First-principles data

PBEsol run on amorphous SiO2 with 4.1 OH per nm², band of the O-H stretch of hydrogen-bonded OH bonded to Si (the 3rd highest in wavenumber of 3 such; one mode per cell) at the reacting site after the step O-H* + SiMe3(OMe) → O-SiMe2(OMe)* + CH4, 1.5 nm² cell (remark: not checked against measurements; one small patch, and a learned potential made the glass; the product may have lower forms) finished: infrared intensity I_⊥ (per cell, field perpendicular to the surface plane) = 120 km/mol